First-principles data

compound & system & method & restoring force on Ru at 153.13 fs [eV/Å] & restoring force on Ru at 203.77 fs [eV/Å] \\
\hline
bare RuAl(110) & recoil ejection of Ru from the surface, kick along the outward normal to the Ru atom, which has 4 Ru-Ru and 6 Ru-Al bonds to the surface and is outermost, 1.00 nm² cell at 0 K, one trajectory after a recoil of 7.863 eV & r2SCAN molecular dynamics & 0.71 & 0.34 \\